First-principles data

[PBE0-D3(BJ)] gas-phase reaction RhCp(CO)(PEt3) → RhCp(CO) + PEt3: Rh-P distance to the leaving ligand in the reactant = 2.225 Å, total Wiberg-Mayer bond order to the leaving ligand = 0.69, relaxed force constant of the bond that breaks = 217 N/m, Bader charge on the leaving ligand in the reactant = 0.34 e, electronic dissociation energy to unrelaxed fragments = 288 kJ/mol